Calculated properties

formula & space group & system & functional & electron affinity χ [eV] \\
\hline
GaNb3O9 & Pmc21 & (210) surface, ending in 2 O over O, from the bulk band edges & r2SCAN meta-GGA & 4.90 \\
α-ZnP2O6 & C2/c & (100) surface, ending in 2 O over P and O, from the bulk band edges & HSE06 hybrid DFT & 4.91 \\